DFT results

According to PET-MAD-S 1.6 (machine-learned potential), a lead dopant on an antimony site (next to 1 Au, 2 Pd and 1 Sb) in Pd3AuSb8 in R-3, No. 148 (1 out of 16) has a substitutional energy of 0.18 eV.
At the r2SCAN+D3(BJ) level, an arsenic dopant on a sulfur site (next to 1 Hf and 2 Ta) in HfTa2Pt2S10 in P-1, No. 2 (1 out of 20) shows a substitutional energy of 1.81 eV.
At the PBEsol level, a carbon dopant on a phosphorus site (next to 3 Al and 1 In) in In5AlP2As4 in P3m1, No. 156 (1 out of 8) shows a substitutional energy of 3.31 eV.
According to mBEEF, a tungsten dopant on an aluminum site in FeAl in Pm-3m, No. 221 (1 out of 16) (remark: doubtful: it includes the strain energy of another functional's geometry) has a substitutional energy of -0.99 eV.
At the PET-MAD-S 1.6 (machine-learned potential) level, Hf substituting for In (site 2 of 2) in In3Te4 in R-3m (1 in 12) (remark: doubtful: it includes the strain energy of another functional's geometry) shows a substitutional energy of -1.18 eV.
According to PET-MAD-S 1.6+D3(BJ) (machine-learned potential), an aluminum dopant on a lead site in Ra2PbTeO6 in Fm-3m, No. 225 (1 out of 4) has a substitutional energy of -1.16 eV.
According to PBEsol, a phosphorus dopant on an oxygen site (site 3 of 4) in Ba2WO5 in Pnma, No. 62 (1 out of 20) has a substitutional energy of 6.36 eV.
At the HSE06 level, Mg substituting for Ti in Ti3AuC in Pm-3m (1 in 21) (remark: doubtful: it includes the strain energy of another functional's geometry) shows a substitutional energy of 1.45 eV.
At the HSE06 level, a zirconium dopant on a titanium site in TiSi2C3 in P3m1, No. 156 (1 out of 9) (remark: doubtful: it includes the strain energy of another functional's geometry) shows a substitutional energy of 0.80 eV.
According to PET-OMat-S (machine-learned potential), a molybdenum dopant on a tantalum site (site 2 of 2) in TaIr in Pmma, No. 51 (1 out of 12) has a substitutional energy of 0.41 eV.
At the HSE06 level, Cl substituting for Br in Rb2PdI2Br4 in I4/mmm (1 in 16) (remark: doubtful: it includes the strain energy of another functional's geometry) shows a substitutional energy of -0.22 eV.
At the r2SCAN+SOC level, a molybdenum dopant on a niobium site in TiNbCN in I41md, No. 109 (1 out of 8) (remark: doubtful: it includes the strain energy of another functional's geometry) shows a substitutional energy of 1.66 eV.
According to HSE06, a silicon dopant on a phosphorus site in B8 AlP (1 out of 24) (remark: doubtful: it includes the strain energy of another functional's geometry) has a substitutional energy of 2.16 eV.
At the r2SCAN+SOC level, Hg substituting for Zn in BaCaZnS3 in Cmcm (1 in 6) shows a substitutional energy of 1.49 eV.
According to r2SCAN+D3(BJ)-ATM, Cu substituting for Pd (site 5 of 7) in Pd13Ag3 in Amm2 (1 in 26) (remark: doubtful: it includes the strain energy of another functional's geometry) has a substitutional energy of -0.06 eV.
At the PET-OMAD-S (machine-learned potential) level, Pd substituting for W in BaWO4 in C2/c (1 in 4) shows a substitutional energy of 11.53 eV.
According to r2SCAN, Si substituting for Ge in Ca2PtGe3 in P6/mmm (1 in 12) has a substitutional energy of -0.07 eV.
At the AM05 level, In substituting for Au in ZrAu in P4/nmm (1 in 16) (remark: doubtful: it includes the strain energy of another functional's geometry) shows a substitutional energy of 0.84 eV.
According to MACE-MPA-0 (machine-learned potential), a palladium dopant on a silicon site (12-fold site) in TiSi2 in C2/c, No. 15 (1 out of 20) has a substitutional energy of 0.05 eV.
At the r2SCAN+rVV10 level, a chromium dopant on a manganese site in Sr2MnS2F2 in P-4m2, No. 115 (1 out of 4) shows a substitutional energy of 1.26 eV.
At the LDA level, an aluminum dopant on a magnesium site (site 1 of 3) in Mg5ZnGa6 in Immm, No. 71 (1 out of 15) (remark: doubtful: it includes the strain energy of another functional's geometry) shows a substitutional energy of 0.28 eV.
According to r2SCAN+rVV10, a chromium dopant on a manganese site in MnFe3N4 in I-42m, No. 121 (1 out of 4) (remark: doubtful: the cells may be in different spin or electronic states, so their differences needn't come from the stated change) has a substitutional energy of -1.19 eV.
According to r2SCAN, a ruthenium dopant on an aluminum site in Zr3AlC2 MAX phase in P63/mmc, No. 194 (1 out of 6) has a substitutional energy of 1.08 eV.
According to optB88-vdW, Sb substituting for W in WAlO4 in C2/m (1 in 6) (remark: doubtful: it includes the strain energy of another functional's geometry) has a substitutional energy of 4.45 eV.